compound; symmetry; system; theory; remark; result
Au₂Ba₂Sc₂Se₃Te₃; Pm; -; DFT-HSE06; -; "mean distance from Te to its 3 nearest neighbours 2.939 Å; mean distance from Se to its 3 nearest neighbours 2.710 Å"
Pt₄S₄Se₃Te; P3m1; substitutional Cr on the Pt site (next to 6 Se), substituted fraction x = 1/12; rVV10; -; "density of states within about 0.4 eV of the Fermi level 0.234 states/eV per atom; spin polarisation near the Fermi level 10.11 %; net spin moment of the cell 2.862 μB; largest spin moment on one atom 2.746 μB"
(101̄0) Ge₄Rh surface; P3₁21; 14.3 Å slab; optPBE-vdW; -; density of states within about 0.2 eV of the Fermi level 0.332 states/eV per atom
AsLa₄Te₃; R3̄m; neutral Te vacancy (site 2 of 2), supercell of 32 atoms; DFT-r2SCAN; -; "mean outward shift of the defect site's first shell of neighbours -0.025 Å; largest shift of a host atom 0.085 Å"
L12 Rh₃Ta; -; substitutional Ti on the Rh site, substituted fraction x = 1/24; DFT-r2SCAN; -; "lattice constant a 3.874 Å; mean distance from the doped site to its 12 nearest neighbours 2.753 Å; change in volume per atom 0.771 %"
AlCdSbSe; R3m; -; DFT-PBEsol; -; electron effective mass 0.07 electron masses
MnPt₈; I4/mmm; neutral C interstitial defect, supercell of 27 atoms; DFT-PBEsol; -; "density of states within about 0.4 eV of the Fermi level 1.047 states/eV per atom; spin polarisation near the Fermi level 17.86 %; net spin moment of the cell 12.77 μB; largest spin moment on one atom 3.620 μB"
(110) Co₂SiZn surface; Fm3̄m; 5.9 Å slab; vdW-DF3-opt2; -; work function 5.17 eV
AlC₃Nb₄ MAX phase; -; -; HISS; -; density of states within about 0.4 eV of the Fermi level 0.253 states/eV per atom
Be₂Cd₃Hg₅S₂Te₈; Pm; -; DFT-PBEsol; -; volume 29.9 Å³ per atom
(100) AlAs₃In₂ surface; C2; 12.6 Å slab; DFT-r2SCAN; -; ionization energy 5.29 eV
(0001) Cu₃Mg₃Y surface; P6₃/m; 4.4 Å slab; DFT-r2SCAN; -; density of states within about 0.2 eV of the Fermi level 0.665 states/eV per atom
(100) Ba₈Ca surface; I4/mmm; 12.8 Å slab; HISS; -; calculated band gap 0.00 eV
(010) AgLa₆Mg₅ surface; Cmmm; 16.5 Å slab; r2SCAN+SOC; -; density of states within about 0.2 eV of the Fermi level 1.196 states/eV per atom
(101̄0) Ag₅Pt surface; P6̄2m; 12.8 Å slab; BEEF-vdW; -; density of states within about 0.2 eV of the Fermi level 0.290 states/eV per atom
Fe₂Ni₃; C2/m; -; DFT-PBEsol; -; "longitudinal speed of sound in a polycrystal 6.185 km/s; transverse speed of sound in a polycrystal 3.260 km/s; elastic Debye temperature 492.1 K"
BaCaMn₂O₅; P4/mmm; -; r2SCAN+rVV10; not the ground state; "density of states within about 0.4 eV of the Fermi level 0.172 states/eV per atom; spin polarisation near the Fermi level 99.29 %; largest spin moment on one atom 3.452 μB"
PRhS; P2₁3; -; BEEF-vdW; -; formation energy -0.71 eV per atom
AlTe₂Y₆; P6̄2m; -; DFT-PBEsol; -; bulk modulus 59 GPa
Al7P4Sb2As; P1; -; vdW-DF2; -; "hole mass (harmonic mean over directions) 0.319 m_e; energy of mixing from Al7P4Sb3 and Al7P4As3 in the R3 structure 5.669 meV/atom"
(100) MoTaW₅ surface; Fmm2; 7.9 Å slab; DFT-r2SCAN; -; surface energy 4.01 J/m²
O₄PtSn; I4₁md; substitutional S on the O site (next to 1 Pt and 2 Sn), substituted fraction x = 1/16; DFT-HSE06; -; "lattice constant a 6.644 Å; lattice constant c 6.414 Å; mean distance from the doped site to its 3 nearest neighbours 2.285 Å; change in volume per atom 3.872 %"
Al₃Pd₄Ti; R3̄m; -; MACE-MPA-0 (machine-learned potential); -; lowest optical phonon at the zone centre (negative if imaginary) 67.88 cm⁻¹
(100) AlInSb₂ surface; P4̄m2; 6.7 Å slab; DFT-HSE06; -; ionization energy 5.04 eV